Task: estimate the r²SCAN on r²SCAN+rVV10 geometries result for a surface Ti atom (bonded to 8 Si, and to F of the adsorbate; level with the adsorbate-free surface's top heavy atom; one of 3 alike) beside intact adsorbed hexafluorobutadiene on bare C54-TiSi2(001) (coverage 0.64 per nm²) (remark: the thin slab distorts; the surface is metastable, as it has a lower form; at best metastable, as a reacted form is lower).
Answer: Bader charge of Ti (ground state) 1.30 e, Bader charge of Ti (with the core hole, counting its charge) 0.90 e and range of the initial-state Ti 2p3/2 shifts over the like atoms (highest less lowest) 0.15 eV

Q: What does r²SCAN on r²SCAN+rVV10 geometries give for a surface Ti atom (bonded to 5 N, and to N of the adsorbate; 0.1 Å below the adsorbate-free surface's top heavy atom) beside intact adsorbed NF3 on clean TiN(100) (θ = 0.86 nm⁻²) (remark: at best metastable, as a reacted form is lower)?
A: The Bader charge of Ti (ground state) is 1.80 e and the Bader charge of Ti (with the core hole, counting its charge) is 1.43 e.

Task: estimate the r²SCAN result for V_{O}-V_{Ti} in anatase TiO2 in I4_1/amd (net charge -2 e) (remark: HSE06 may give another structure).
Answer: Bader charge of Ti (mean over 2 atoms 3.8 Å from the defect's centre) 2.29 e and Bader charge of Ti (one atom 4.7 Å from the defect's centre) 2.29 e

Q: What does r²SCAN on r²SCAN+rVV10 geometries give for a Ti atom (bonded to 4 I, and to Ni of the surface) of intact adsorbed TiI4 on clean NiAl(110) (θ = 1.08 nm⁻²) (remark: at best metastable, as a reacted form is lower)?
A: The Bader charge of Ti (ground state) is 1.48 e, the Bader charge of Ti (with the core hole, counting its charge) is 1.09 e and the adsorbate's gain of Bader electrons with the core hole (which overstates the charge transfer) is 1.26.

Q: What does r²SCAN give for a Ti atom (bonded to 1 C at 1.88 Å and 5 N at 2.10 to 2.44 Å; bonded to the added C; 0.3 Å outside the electrode's outer plane) at C on O's site (2.2 Å into the monoclinic HfO2(010) from the electrode's outer plane) in a stack of monoclinic HfO2(010) slab contacted on both sides by TiN(001), with a surplus of 3.7 O atoms nm⁻² (remark: one small model of the interface)?
A: The Bader charge of Ti (ground state) is 1.89 e.

Q: What does r²SCAN give for cleavage through a sheet of Ti on Ru sites in the (0001) plane of Ru in P6_3/mmc (Ti at the cleaved surface after relaxation, Ti areal density 3.95 nm⁻², i.e. 1 per 4 in-plane primitive cells, uncharged cell, interlayer spacing 2.13 Å at the cut)?
A: The Bader charge of Ti is 1.35 e, the shortest Ti-Ru distance is 2.65 Å and the height of Ti above the outermost host atom is 0.08 Å.

Task: estimate the r²SCAN result for a Ti_{Ir} center in Ir in Fm-3m.
Answer: Bader charge of Ti 1.62 e, magnetic moment of Ti 0.0 μB, relaxation volume 0.4 Å³ and shortest Ti-Ir distance 2.70 Å

Q: What does r²SCAN+rVV10 give for single Ti atom on free-standing ML 1H-MoS2 with one empty S column (at the site where it adsorbs)?
A: The Bader charge of Ti is 1.17 e, the Hirshfeld moment of Ti is 0.00 μB, the net spin moment is 0 μB and the shortest Ti-Mo distance is 2.55 Å.

Q: What does r²SCAN give for a Ti_{Cu} center in Cu in Fm-3m (supercell with 108 lattice sites)?
A: The Bader charge of Ti is 1.39 e, the shortest Ti-Cu distance is 2.57 Å, the displacement of Ti off the lattice site is 0.00 Å, the coordination number of Ti is 12, the relaxation volume is 5.2 Å³ and the isotropic value of the elastic dipole tensor is 5.3 eV.

Q: What does r²SCAN give for interstitial Ti diffusion in Mo2N in I4_1/amd?
A: The Bader charge of Ti (in the lowest state) is 1.26 e, the magnetic moment of Ti (in the lowest state) is 0.0 μB, the relaxation volume (in the lowest state) is 19.6 Å³, the shortest Ti-N distance (in the lowest state) is 2.00 Å and the shortest Ti-Mo distance (in the lowest state) is 2.28 Å.

Task: estimate the r²SCAN result for an added Ti atom in a-Ta4N (relaxed from the largest voids, site-averaged) (remark: a learned potential made the glass).
Answer: Bader charge of Ti (at the easiest hop's saddle) 1.04 e, Bader volume of Ti (at the easiest hop's saddle) 11.2 Å³, magnetic moment of Ti (at the easiest hop's saddle) 0.0 μB and distance from Ti to its nearest atom (at the easiest hop's saddle) 2.15 Å

Q: What does r²SCAN+rVV10 give for single Ti atom on a freestanding h-BN sheet, one layer thick, with one N atom removed (adsorbed from above)?
A: The Bader charge of Ti is 0.87 e, the Hirshfeld moment of Ti is 0.63 μB, the net spin moment is 1 μB and the shortest Ti-B distance is 2.16 Å.